| formula | space group | case | functional | remark | result |
|---|---|---|---|---|---|
| C4H4GaI3N2 | P-1 | -2.4% biaxial strain in the (010) plane | r²SCAN+D4 | doubtful | mean electron effective mass 4.46 electron masses |
| potassium calcium niobium oxide (KCaNb2O6) | Cmmm | - | HSE06 | - | density of states within about 0.2 eV of the Fermi level 0.137 states/eV per atom |
| cesium niobium oxide (Cs3NbO8) | I-42m | cell parameters taken from Rb3NbO8 | HSE06 | - | theoretical smallest direct gap 4.917 eV; shear modulus (Hill average) 14.93 GPa; Young's modulus (Hill average) 40.85 GPa; elastic constant C11 101.5 GPa; elastic constant C12 55.63 GPa; elastic constant C13 31.30 GPa |
| intermetallic Ag13In3 | Amm2 | under uniaxial strain of +1% in the [100] direction | r²SCAN | - | volume 18.2 Å³ per atom |
| Ge1 Si5 | C222 | (001) plane strained biaxially by +3%, remaining dimensions unchanged | MACE-MPA-0 (machine-learned potential) | - | energy relative to the unstrained cell 20.45 meV/atom; mean in-plane stress, positive in tension 4.968 GPa |
| intermetallic LaPtNi3Pd | Imma | - | SevenNet-0 (machine-learned potential) | - | formation energy -0.46 eV per atom |
| K3AsP2 | C2/c | - | DD-RSH-CAM | - | theoretical smallest direct gap 1.581 eV |
| Al3 As4 In2 P1 | Imm2 | - | PET-OMat-S (machine-learned potential) | - | elastic Debye temperature 319.4 K |
| Br6 Mg1 Sb1 Tl1 | P312 | pressurized to 2 GPa | PBEsol | - | hole mass (harmonic mean over directions) 1.798 m_e |
| intermetallic La4IrRh3Au2 | Cm | under uniaxial strain of +2.25% in the [100] direction | vdW-DF3-opt1 | - | density of states within about 0.2 eV of the Fermi level 0.683 states/eV per atom |
| intermetallic VRh3 | Pm-3m | - | r²SCAN | - | density of states within about 0.2 eV of the Fermi level 0.556 states/eV per atom; mean Fermi velocity 5.100 10⁵ m/s |
| NaLiGeTeO6 | R3 | +2% biaxial strain in the (0001) plane | HSE06 | - | volume 12.2 Å³ per atom |